Q: What does r²SCAN give for interstitial O at the Σ27 35.4° asymmetric GB (1 $\bar{4}$ 1)/($\bar{1}$1 $\bar{4}$ 5) in fcc Ir (site 112 of 123, sorted from most to least stable with an ML potential, 1.06 solute atoms nm⁻²)?
A: The nearest-neighbor O-Ir distance (shortest) is 1.97 Å, the net atomic charge of the O solute from Bader analysis is -0.94 e and the Voronoi volume of the oxygen solute atom is 11.9 Å³.